Simulation summary

1. Pt2AuSn (Fm-3m): DFT (PBE) atomic volume 17.6 Å3/atom